Computed values

scalar-relativistic r²SCAN run on isolated V⁰–Nb⁰ atom pair, lowest electronic state found, head-on collision, by centre-of-mass energy (remark: not checked against measurements) finished: distance of closest approach r_0 at E = 300 eV = 0.799 Å, distance of closest approach r_0 at E = 1000 eV = 0.581 Å, distance of closest approach r_0 at E = 3000 eV = 0.4004 Å
scalar-relativistic LDA run on isolated O⁰–Pt⁰ atom pair, lowest electronic state found, head-on collision, by centre-of-mass energy (remark: not checked against measurements; lacks spin-orbit coupling, which matters here) finished: distance of closest approach r_0 at E = 1 eV = 1.326 Å, distance of closest approach r_0 at E = 3 eV = 1.293 Å, distance of closest approach r_0 at E = 10 eV = 1.211 Å, distance of closest approach r_0 at E = 30 eV = 1.078 Å, distance of closest approach r_0 at E = 100 eV = 0.879 Å